Computed values

We ran PBEsol on a neutral Fe-site vacancy (V$_\text{Fe}$) in Cu$_2$FePt (space group #119) (32-atom cell, chemical potentials of the pure elements) and found that its defect formation energy is 0.96 eV. We ran HSE06+D3(BJ) on ordered In$_{0.25}$Ga$_{0.75}$S (space group #8) (remark: doubtful: it includes the strain energy of another functional's geometry) and found that its alloy formation enthalpy from the R$\bar{3}$m parent compounds GaS and InS is 19.77 meV atom⁻¹. When neutral Te on the Sc site (Te$_\text{Sc}$) (site 2 of 2) in As$_5$Sc$_6$Te (space group #12) (supercell of 36 atoms) is calculated with r2SCAN, the N(E) within ~0.4 eV of E$_F$ is 0.290 states/eV per atom. We ran OFR2 on NbMo2C3 (space group P-62c) and found that its E$_{form}$ is -0.27 eV per atom.